First-principles data

formula; space group; method; result
orthorhombic Pd3Te2; Cmcm, orthorhombic; PBEsol; "elastic shear modulus 29 GPa; E-modulus 82 GPa"
tetragonal Zr2Ge; I4/mcm, tetragonal; LDA; total magnetic moment per atom 0.00 μB/atom